Computed values

According to HSE06 ΔSCF, an O atom (bonded to 1 Al at 1.80 Å and 2 In at 2.08 to 2.14 Å; 2.9 Å from the defect's centre; 0.1 Å into the amorphous Al2O3 from the interface) at an O vacancy with added Cl (charge +1; 2.5 Å into the bixbyite In2O3 from the interface) in a stack of bixbyite In2O3(001) capped with amorphous Al2O3 (remark: atoms' shifts narrowly missed their lab check; one small model of the interface; includes a wider rearrangement of the stack; includes this model's interface dipole) has a core-level O 1s binding-energy shift (relative to the mean line inside the bixbyite In2O3 without the defect) of 0.11 eV.
At the r2SCAN ΔSCF level, the O atom (of those within 4 Å) whose 1s level changes most at an O vacancy (charge 0) in amorphous 1:4:1 indium-gallium-zinc oxide (remark: not checked against measurements; a learned potential made the glass; some sites may ionize in a larger cell; some sites include a lasting rearrangement of the glass) shows an O 1s BE shift vs. the defect-free film's O mean (average of the 3 sites with 1 In, 1 Ga, and 1 Zn nearest neighbors) of -0.65 eV.
According to LAK ΔSCF on r2SCAN geometries, an O atom (neighbours Ga at 1.90 Å (which has 3 O), In at 2.10 Å (6 O), In at 2.17 Å (6 O); 2.13 Å from the defect) at an O vacancy (charge 0; the missing O was bonded to 1 In and 2 Ga; nearest metals Ga at 1.5 Å, Ga at 1.7 Å, In at 2.3 Å, In at 3.5 Å and In at 3.6 Å) in a-In-Ga-O (cation ratio In:Ga = 1:1) (remark: not checked against measurements; a learned potential made the glass) has an O 1s core-level binding energy shift relative to the O average in the defect-free film of -0.80 eV.
At the LAK ΔSCF on r2SCAN geometries level, an O atom (neighbours Ga at 1.83 Å (which has 4 O), In at 2.12 Å (5 O), In at 2.26 Å (6 O)) in a-In-Ga-O (cation ratio In:Ga = 1:2) (melt-quench model no. 5, without defects) (remark: not checked against measurements; a learned potential made the glass) shows an O 1s core-level binding energy shift relative to the O average in the defect-free film of 0.30 eV.
According to r2SCAN ΔSCF on r2SCAN+rVV10 geometries, an O atom (in a molecule with no bond to the surface; bonded to C and Hf; accepting an H bond from O) of intact adsorbed Hf(MeCp)2Me(OMe) on hydroxylated (0001) surface of α-Al2O3 with a bridging OH density of 15.3 nm⁻² (surface coverage 0.73 nm⁻²) (remark: not checked against measurements) has a core-level O 1s binding-energy shift (relative to O bonded to C and Hf in gaseous Hf(MeCp)2Me(OMe)) of -0.87 eV, an initial-state part of the O 1s shift (relative to O bonded to C and Hf in gaseous Hf(MeCp)2Me(OMe)) of -0.10 eV and a final-state (screening) part of the O 1s shift (relative to O bonded to C and Hf in gaseous Hf(MeCp)2Me(OMe)) of -0.77 eV.
At the PBEsol ΔSCF on HSE06 geometries level, an O atom (bonded to 3 Al at 1.76 to 1.81 Å; 3.2 Å from the defect's centre; 0.3 Å into the amorphous Al2O3 from the interface) at interstitial H (charge +1; 1.5 Å into the amorphous SiO2 from the interface) in a stack of a-Al2O3 on a-SiO2 (remark: atoms' shifts narrowly missed their lab check; one small model of the interface; includes a wider rearrangement of the stack; not converged with the cell's size) shows a ΔBE (O 1s, same atom, with defect minus without) of 0.12 eV and an O 1s ΔBE, initial-state part (with defect minus without, same atom) of 0.09 eV.
According to HSE06 ΔSCF on r2SCAN+rVV10 geometries, an O atom (in CHNiO2; bonded to C and Ni; one of 2 alike) of the adsorbed product of the step O-Ni(C5H5)* + HCOOH → O-Ni(O2CH)* + CpH (earlier: NiCp2 binds at O-H and loses Cp as CpH) on α-cristobalite SiO2 (101) with silanol number αOH = 4.9 nm⁻² (single silanols) (surface coverage 0.61 nm⁻²) (remark: not checked against measurements; the product may have lower forms) has a ΔBE(O 1s) vs. O bonded to C in HCOOH(g) of -0.78 eV.
According to PBEsol ΔSCF on r2SCAN+rVV10 geometries, an O atom (bonded to H and C, and to In of the surface; donating an H bond to O) of intact adsorbed HCOOH on hydroxylated bixbyite In2O3(111) surface with 3.4 bridging OH groups per nm² (surface coverage 0.56 nm⁻²) (remark: not checked against measurements; at best metastable, as a reacted form is lower) has an O 1s core-level shift (CLS) from the O with H and C as bonded neighbors in an isolated HCOOH molecule of -4.25 eV.
According to HSE06 ΔSCF on r2SCAN geometries, a random atom in amorphous 3:1:1 indium-gallium-zinc oxide (undefected) (remark: not checked against measurements; a learned potential made the glass) has an O 1s core-level binding energy shift relative to the O average in the defect-free film, averaged over the 5 sites bonded to 2 In and 2 Zn of -0.38 eV, an average O 1s binding energy shift of the 9 O atoms coordinated by 3 In, with respect to the O average in the defect-free film of -0.37 eV, an O 1s core-level binding energy shift relative to the O average in the defect-free film, averaged over the 9 sites bonded to 3 In and 1 Ga of 0.31 eV, an O 1s core-level binding energy shift relative to the O average in the defect-free film, averaged over the 5 sites bonded to 3 In and 1 Zn of -0.08 eV, an average O 1s binding energy shift of the 6 O atoms coordinated by 4 In, with respect to the O average in the defect-free film of 0.03 eV and a Zn 2p core-level shift (CLS) averaged over 16 sites and referenced to the mean Zn binding energy in the defect-free film of 0.11 eV.
According to PBEsol ΔSCF on r2SCAN+rVV10 geometries, an O atom (in C3NiO3; bonded to C; O-C 1.14 Å) of the adsorbed product of the step Ni(CO)4 → Ni(CO)3* + CO* on bare Rh(111) (coverage 1.01 per nm²) (remark: not checked against measurements; the product may have lower forms; a charge-transfer final state, so the main line may lie higher) has an O 1s binding energy shift relative to O bonded to C in gas-phase Ni(CO)4 (work function of the adsorbate-free surface added) of -2.44 eV.
According to r2SCAN ΔSCF, an O atom (bonded to 1 Al at 1.89 Å, 3 Zr at 2.19 to 2.38 Å and 1 Ti at 2.23 Å; bonded to the added Al; 2.2 Å into the monoclinic ZrO2(010) from the electrode's outer plane) at Al on N's site (2.4 Å into the monoclinic ZrO2(010) from the electrode's outer plane) in a stack of (010)-oriented monoclinic ZrO2 between two (001)-oriented TiN electrodes (remark: atoms' shifts narrowly missed their lab check; one small model of the interface; the stack has a lower, rebuilt form; includes a wider rearrangement of the stack; atoms move off their sites; the stack's own moments are left out) has a ΔBE (O 1s, same atom, with defect minus without) of 0.55 eV.
According to HSE06 ΔSCF on r2SCAN geometries, Y_Hf–Al_Hf in ordered Hf0.5Zr0.5O2 (Pc, #7) (polar orthorhombic phase, Hf and Zr in alternate (001) planes, charge -2, atom: O with 1 Al at 2.00 Å, 2 Zr at 2.08 to 2.22 Å and 1 Y at 2.45 Å, 2.0 Å from the defect) (remark: such values missed their lab check) has an oxygen 1s core-electron binding energy minus its value at the same site in the defect-free lattice of -0.75 eV and an O 1s binding energy minus its site-averaged value in the defect-free lattice of -0.50 eV.
According to HSE06 ΔSCF on r2SCAN geometries, Li_i–Mg_Hf in m-HfO2 (charge -1, atom: O with 1 Li at 2.02 Å, 2 Hf at 2.03 to 2.11 Å and 1 Mg at 2.17 Å, 2.0 Å from the defect) (remark: such values missed their lab check) has an oxygen 1s core-electron binding energy minus its value at the same site in the defect-free lattice of -0.64 eV and an O 1s binding energy minus its site-averaged value in the defect-free lattice of -0.90 eV.
According to PBEsol ΔSCF on r2SCAN+rVV10 geometries, an O atom (in CO; bonded to C; one of 2 alike) of reacted Cr(CO)6 (split into C4CrO4 (on Ir), CO2 (with O from the slab, with no bond to the surface) and CO (on Ir)) on Ir(111), with a quarter layer of O in fcc hollows (2×2) (coverage 0.98 per nm²) (remark: not checked against measurements; other products may be lower) has an O 1s binding energy shift relative to O bonded to C in gas-phase Cr(CO)6 (work function of the adsorbate-free surface added) of -2.23 eV.
At the r2SCAN ΔSCF on HSE06 geometries level, an O atom (bonded to 2 Si at 1.60 to 1.61 Å with an angle of 135°; 4.0 Å from the defect's centre; 2.3 Å into the amorphous SiO2 from the SiO2/HfO2 interface nearest the channel's lower face) at an O vacancy (charge 0; 2.5 Å into the amorphous SiO2 from the Si/SiO2 interface at the channel's lower face) in a stack of HfO2 on SiO2/Si(001) (remark: atoms' shifts narrowly missed their lab check; one small model of the interface; atoms move off their sites) shows a ΔBE (O 1s, same atom, with defect minus without) of 0.02 eV.
At the r2SCAN ΔSCF level, an O atom (neighbours Ga at 1.83 Å (which has 4 O), Ga at 1.90 Å (4 O), Ga at 1.93 Å (5 O)) in a-Ga-Zn-O (cation ratio Ga:Zn = 1:1) (melt-quench model no. 7, without defects) (remark: not checked against measurements; a learned potential made the glass) shows an O 1s core-level binding energy shift relative to the O average in the defect-free film of 0.48 eV.
At the r2SCAN ΔSCF on HSE06 geometries level, an O atom (bonded to 2 Si at 1.60 to 1.61 Å with an angle of 148°; 4.8 Å from the defect's centre; 2.5 Å into the amorphous SiO2 from the interface) at an O vacancy (charge 0; 5.4 Å into the amorphous SiO2 from the interface) in a stack of SiO2-covered 4H-SiC(1-100) (remark: atoms' shifts narrowly missed their lab check; one small model of the interface) shows a ΔBE (O 1s, same atom, with defect minus without) of -0.06 eV.
At the HSE06 ΔSCF on r2SCAN geometries level, an O atom (neighbours Ga at 1.87 Å (which has 5 O), In at 2.04 Å (4 O), In at 2.07 Å (6 O); 2.73 Å from the defect) at interstitial H (charge -1; as H on metal; nearest metals Ga at 1.6 Å, In at 2.0 Å, In at 3.3 Å, Ga at 3.4 Å and Ga at 3.5 Å) in a-In-Ga-O (cation ratio In:Ga = 1:5) (remark: not checked against measurements; a learned potential made the glass; usually not the lowest form at this charge; without the cell's charged background, about 0.2 eV higher per unit of positive charge) shows an O 1s core-level binding energy shift relative to the O average in the defect-free film of -0.27 eV.
At the LAK ΔSCF on r2SCAN geometries level, the O atom (of those within 4 Å) whose 1s level changes most at interstitial H (charge -1) in amorphous In-Zn oxide (In:Zn = 5:1) (remark: not checked against measurements; a learned potential made the glass; without the cell's charged background, about 0.2 eV higher per unit of positive charge; some sites aren't minima in HSE06; some sites include a lasting rearrangement of the glass; most sites probably have a lower form) shows an O 1s core-level shift (CLS) averaged over 30 sites and referenced to the mean O binding energy in the defect-free film of -0.29 eV, a XPS binding-energy shift of O 1s from the oxygen average in the defect-free film (lowest value among 30 sites) of -1.03 eV, an Eb(O 1s, highest of 30 sites) − Eb(O 1s, defect-free film mean) of 0.40 eV, an average O 1s binding energy shift of the 11 O atoms coordinated by 3 In, with respect to the O average in the defect-free film of -0.52 eV, an O 1s core-level binding energy shift relative to the O average in the defect-free film, averaged over the 9 sites bonded to 3 In and 1 Zn of -0.13 eV and an average O 1s binding energy shift of the 7 O atoms coordinated by 4 In, with respect to the O average in the defect-free film of -0.13 eV.
At the r2SCAN ΔSCF on HSE06 geometries level, an O atom (bonded to 2 Zn at 1.93 to 2.03 Å, 1 Ga at 1.95 Å and 1 In at 2.04 Å; 2.6 Å from the defect's centre; 3.4 Å into the amorphous InGaZnO4 from the interface) at an O vacancy with added Cl (charge +1; 3.3 Å into the amorphous InGaZnO4 from the interface) in a stack of a-SiO2 on a-InGaZnO4 (remark: atoms' shifts narrowly missed their lab check; one small model of the interface; includes a wider rearrangement of the stack) shows a ΔBE (O 1s, same atom, with defect minus without) of 0.58 eV.
At the r2SCAN ΔSCF level, an O atom (neighbours Zn at 1.88 Å (which has 4 O), Zn at 1.90 Å (4 O), In at 2.15 Å (5 O); 3.49 Å from the defect) at an O vacancy holding one H (charge -1; as H on metal; the missing O was bonded to 3 In and 1 Zn; nearest metals In at 2.0 Å, Zn at 2.4 Å, In at 2.4 Å, In at 2.5 Å and Zn at 2.9 Å) in amorphous 2:1:3 indium-gallium-zinc oxide (remark: not checked against measurements; a learned potential made the glass; metals trap two of the electrons, and in HSE06 such forms are almost never as stable as charge +1; includes a lasting rearrangement of the glass; without the cell's charged background, about 0.2 eV higher per unit of positive charge) shows an O 1s core-level binding energy shift relative to the O average in the defect-free film of -0.41 eV.
At the PBEsol ΔSCF on HSE06 geometries level, an O atom (bonded to 1 H at 0.97 Å and 3 Ga at 1.92 to 2.21 Å; bonded to the added H; 5.8 Å into the β-Ga2O3 from the interface) at an O vacancy with added 2 H (charge +2; 2.4 Å into the β-Ga2O3 from the interface) in a stack of β-Ga2O3(-201) capped with amorphous Al2O3 (remark: atoms' shifts narrowly missed their lab check; one small model of the interface; the glass has partly ordered) shows a ΔBE (O 1s, same atom, with defect minus without) of 2.57 eV, an O 1s ΔBE, initial-state part (with defect minus without, same atom) of 2.14 eV and an O 1s chemical shift due to final-state effects, relative to the same atom in the defect-free system of 0.43 eV.
According to r2SCAN ΔSCF on HSE06 geometries, an O atom (bonded to 3 Ga at 1.87 to 2.00 Å and 1 Zn at 2.29 Å; 2.5 Å from the defect's centre; 4.9 Å into the amorphous In3GaZn2O8 from the interface) at an O vacancy with added F (charge +1; 2.8 Å into the amorphous In3GaZn2O8 from the interface) in a stack of a-HfO2 on a-In3GaZn2O8 (remark: atoms' shifts narrowly missed their lab check; one small model of the interface) has an O 1s BE shift (reference: mean peak position inside the amorphous In3GaZn2O8, defect absent) of 1.27 eV.
At the CCSD(T) with a fixed core hole on r2SCAN+rVV10 geometries level, an O atom (bonded to C) of gaseous isocyanic acid (HNCO) (free gas-phase molecule) shows an EB(O 1s) − EB(O 1s of O bonded to 2 H in gas-phase H2O) of 0.32 eV.